a shorted capacitor of wurtzite Al0.67Sc0.33N (0001) between Ru-ended RuAl(001) electrodes, 8 cation planes thick, ordered alloy with zigzag chains of the rarer cation, CsCl-type RuAl strained to fit the film, abrupt single-domain model, at the interface that the polarization points away from / r2SCAN+rVV10 (remark: not checked against measurements; the electrode is strained by up to 5.5%) / areal number density of film Sc to electrode Ru contacts 14.5 per nm² / d_min(Sc_film–Ru_electrode) 2.69 angstrom / avg. contact length, film Sc to electrode Ru 3.15 angstrom